Computed values

When a surface Rh atom (bonded to 9 Rh, and to Ga of the adsorbate; level with the adsorbate-free surface's top heavy atom; one of 2 alike) beside reacted GaEt3 (split into C2H5Ga (on Rh) and 2 × C2H5 (on Rh)) on bare Rh(111) (coverage 1.01 per nm²) is calculated with r2SCAN on r2SCAN+rVV10 geometries (remark: other products may be lower), the Bader charge on Rh in the ground state is -0.21 e and the net Bader charge of the core-ionized rhodium atom, core-hole charge included is -0.30 e.